First-principles data

Mg4Co5Te3O18 in C2/c; r²SCAN+U shifted to the HSE06 gap; refractive index at long wavelengths: 1.89; electronic permittivity: 3.59; refractive index at 589 nm: 1.93; birefringence at long wavelengths: 0.035; birefringence at 589 nm: 0.038; Abbe number: 31